First-principles data

Within HSE06 ΔSCF on r2SCAN+rVV10 geometries, a surface Hf atom (bonded to 3 O and 4 F, and to C of the adsorbate; 2.2 Å below the adsorbate-free surface's top heavy atom) beside intact adsorbed InMe3 on fluorinated m-HfO$_{2}$($\bar{1}$11) slab with 18.3 F atoms per nm² of surface (surface coverage 0.76 nm⁻²) (remark: its lab check passed, but had no case like this; the surface is metastable, as it has a lower form; partly dissociated, with a bond stretched by over 18%; at best metastable, as a reacted form is lower; a bond of the surface opens; less sure for a transition metal in a compound) is found to have an E$_{B}$(Hf 4f7/2) − E$_{B}$(substrate Hf 4f7/2) of 0.45 eV.
Within detailed balance with unit sticking on rev-vdW-DF2, Al(C$_{2}$H$_{5}$)Br$_{2}$ adsorbed on Al-terminated D023-ZrAl$_{3}$(110) (remark: this method missed its lab check on binding energies) is found to have a log10 k$_{des}$(200 °C) in s⁻¹ of -4.0, a log10 k$_{des}$(300 °C) in s⁻¹ of -0.2 and a log10 k$_{des}$(400 °C) in s⁻¹ of 2.4.
Within HISS, interstitial O near the interfaces of the Si(001)/SiO$_{2}$/HfO$_{2}$ stack (0.9 Å into the amorphous HfO2 from interface 2, the first interface of SiO2 with HfO2, bonded to 1 Hf + 1 O + 1 Si at charge 0, bonded to 1 Hf + 2 Si at charge -2) (remark: one site in one model; includes a wider rearrangement of the stack; the defect moves or rebonds away from this site; not converged with the cell's size; its depth differs with its charge; the same calculation in HSE06 missed its lab check) is found to have a defect effective U parameter centered on charge state -1 of -1.15 eV.
O vacancy in a-In$_{2}$O$_{3}$ (180-atom supercell, sample 4, E$_{F}$ at the CBM, referenced to ½O$_{2}$) was studied in HISS (remark: a learned potential made the glass; not checked against measurements), where its defect formation energy at the lowest-energy site, q = +2 equals 1.56 eV.
An interstitial F atom ($\mathrm{F_{i}}$) in 4H-SiC [P6$_{3}$mc, hexagonal] (polytype 4H, defect charge +1, defect conc. 1E20/cm3, excl. free-carrier scattering, directional avg.) was studied in r2SCAN + T-matrix and Boltzmann transport (remark: this method missed its lab check on dopants that give free carriers; the defect's scattering is probably a little low; rough, as an atom is too loosely held to be harmonic), where its lattice thermal conductivity (T = 300 K, boundary mean free path Λ$_{b}$ = 20 nm) equals 27.2 W/(m·K), its lattice thermal conductivity (T = 300 K, boundary mean free path Λ$_{b}$ = 100 nm) equals 64.0 W/(m·K) and its lattice thermal conductivity (T = 300 K, boundary mean free path Λ$_{b}$ = 1000 nm) equals 130 W/(m·K).
Within r2SCAN-D4/SMD//B3LYP-D4, the aqueous cleavage of the In-N bond of In(OH)2(H2O)-NH2 (a cluster model of InN) by HBr (3 further explicit waters, etchant at 1 mol/L, its parts already together, a path on which the metal first binds the new group) (remark: this method missed its lab check; the change with temperature is unreliable; the metal has fewer neighbors than in many solids, so may react far more easily than its film; the metal may hold too few waters; ωB97M-V's barriers on metals are below measured ones) is found to have a log₁₀(k$_{TST}$/s⁻¹) per bond (80 °C, [preassociated etchant] = 1 M) of 5.6.
Within PBEsol + Boltzmann transport with a constant mean free path, Ta2NiSe7 [C2/m] (r2SCAN structure, axes b < a < c) (remark: not checked against measurements; without dispersion, so weakly bound layers or chains may lie too far apart) is found to have a transverse orbital magnetoresistance Δρ/ρ at Bλ = 100 T nm (averaged over three axes) of 6.2 %, a transverse orbital magnetoresistance Δρ/ρ at Bλ = 1000 T nm (averaged over three axes) of 150 %, an orbital magnetoresistance with field parallel to current (average of three axes, B times mean free path = 100 T nm) of 3.1 % and an orbital magnetoresistance with field parallel to current (average of three axes, B times mean free path = 1000 T nm) of 33 %.
Within DFT-HSE06, an As substitutional on Al ($\mathrm{As_{Al}}$) in AlN (aluminum nitride) (μ$_{tot}$(q = -3) = 1 μB, μ$_{tot}$(q = -4) = 0 μB) (remark: one charge is never the lowest (negative U); an unsure charge correction; such barriers missed their lab check, and real ones can be far lower) is found to have a classical thermal barrier for electron capture from the 1D configuration-coordinate model, starting charge state -3 of 0.19 eV and a Marcus barrier for electron capture in charge state -3 of 0.19 eV.
Al(CH$_{3}$)Cl* dissociation into AlCl* and CH$_{3}$* on Rh(100) was studied in optB88-vdW//rev-vdW-DF2 (remark: the same calculation in rev-vdW-DF2 missed its lab check; the saddle is mainly another motion than the bond's breaking), where its forward activation barrier from the adsorbed reactant equals 0.26 eV.
Within DFT-r2SCAN, an O atom (bonded to 3 Ga; to 4 Ga without the defect; 3.64 Å from the defect) at an O vacancy (charge +2; the missing O was bonded to 2 Ga and 1 Zn; nearest metals Ga at 1.6 Å, Ga at 2.4 Å, Zn at 2.7 Å, Ga at 3.0 Å and Ga at 3.5 Å) in amorphous In-Ga-Zn oxide (In:Ga:Zn = 1:4:1) (remark: not checked against measurements; a learned potential made the glass; includes a lasting rearrangement of the glass; without the cell's charged background, about 0.2 eV higher per unit of positive charge; with the core hole its sign may differ) is found to have an initial-state O 1s core-level binding energy shift relative to the O average in the defect-free film of 0.94 eV and an O 1s binding energy shift in the initial-state approximation, relative to the same atom without the defect of 0.17 eV.
Within LAK on r2SCAN geometries, an In atom (bonded to 6 O; 3.64 Å from the defect) at an O vacancy with one H 3.7 Å away (charge +1; as H on metal; the missing O was bonded to 3 In and 1 Zn; the metals nearest to the vacant site are Zn at 1.6 Å, In at 2.1 Å, In at 2.6 Å, Zn at 3.0 Å and In at 3.0 Å) in a-InGaZnO (In:Ga:Zn = 5:1:3) (remark: such values missed their lab check, which had only other elements; a learned potential made the glass) is found to have a ¹¹⁵In quadrupolar coupling constant C_Q of 202 MHz.
Within r2SCAN on HSE06 geometries, the Mn-In pair ($\mathrm{Mn_{Ga}}$–$\mathrm{In_{Ga}}$) in GaN (gallium nitride) (charge 0, spin 2, about Cs symmetry, nucleus: N with 3 Ga at 1.94 Å and 1 Mn at 2.03 Å, 2.03 Å from the atom with the most spin) (remark: in a test radical the isotropic part was over 25% off the all-electron value) is found to have a ¹⁴N isotropic hyperfine coupling constant of 4.72 MHz and a nitrogen-14 anisotropic hyperfine parameter (A∥ − a)/2 of 0.76 MHz.